Formula, System, Method, Remark, Result
adsorbed HCO on Al/Ir-terminated IrAl(110), -, optB88-vdW//rev-vdW-DF2, the same calculation in rev-vdW-DF2 missed its lab check, "E_form (ref. CH₄(g), H₂O(g), H₂(g)) 0.98 eV"
CH₃CC adsorbed at the (011) face of IrSi with Si termination (axis convention b < a < c), -, optB88-vdW//rev-vdW-DF2, the same calculation in rev-vdW-DF2 missed its lab check, formation energy relative to CH₄(g) and H₂(g) 3.62 eV
AlH₃Cl adsorbed on the Ru (0001) facet, -, RPBE//rev-vdW-DF2, the same calculation in rev-vdW-DF2 missed its lab check, "energy of formation from Al(s), HCl(g) and H₂(g) -3.63 eV"
C₂H₅ adsorbate on the silicon-terminated (112) face of tetragonal-phase WSi₂, -, optB88-vdW//rev-vdW-DF2, the same calculation in rev-vdW-DF2 missed its lab check, formation energy relative to CH₄(g) and H₂(g) 0.13 eV
SiHN(CH₃)₂ adsorbate on the silicon-terminated (112) face of tetragonal-phase MoSi₂, -, optB88-vdW//rev-vdW-DF2, the same calculation in rev-vdW-DF2 missed its lab check; the surface itself rearranges, "formation energy with CH₄(g), NH₃(g), SiH₄(g) and H₂(g) as reference species 0.42 eV"
self-trapped holes (a peroxide at charge +2) in amorphous InGaZnO4 of low density (4.75 g/cm³), "on atoms within a few Å of an O site at the top of the valence band, originally bonded to Zn at 1.87 Å, In at 2.08 Å, In at 2.10 Å, Fermi level at the conduction band minimum, against the perfect film", r²SCAN, "a learned potential made the glass; not checked against measurements, and a related check on crystals missed; one site in one model; the holes would rather be in the valence band", formation energy in charge state +2 3.42 eV
OH adsorbed on Ir(211), -, RPBE//rev-vdW-DF2, the same calculation in rev-vdW-DF2 missed its lab check, formation energy relative to H₂O(g) and H₂(g) -0.30 eV
Mo((CH3)3CNH)N adsorbed on Mo/N-terminated β-Mo2N(001), -, optB88-vdW//rev-vdW-DF2, the same calculation in rev-vdW-DF2 missed its lab check, "formation energy relative to Mo(s), CH₄(g), NH₃(g) and H₂(g) 1.74 eV"